First-principles data

Q: What does MEAM (force field) give for Ni₃Co₃Fe₂ (P4̄m2) ((001) biaxial strain, ε∥ = -3%, ε⊥ = 0)?
A: The energy relative to the unstrained cell is 30.91 meV/atom and the mean in-plane stress, positive in tension is -15.81 GPa.

Task: estimate the PET-OMAD-S (machine-learned potential) result for Zr₃Hf₂Se₁₀ (C2/m) (under uniaxial strain of +1.5% in the [010] direction).
Answer: energy relative to the unstrained cell 1.974 meV/atom and uniaxial stress, positive in tension 2.029 GPa

Task: estimate the MEAM (force field) result for Si₃C₂ (Cm) (under uniaxial strain of -0.8% in the [010] direction).
Answer: energy relative to the unstrained cell -1.691 meV/atom and uniaxial stress, positive in tension -5.883 GPa

Task: estimate the Stillinger-Weber (force field) result for Hg₅Se₂Te₃ (C2) (under biaxial strain of +3% in the (001) plane).
Answer: energy relative to the unstrained cell 10.28 meV/atom and mean in-plane stress, positive in tension 1.716 GPa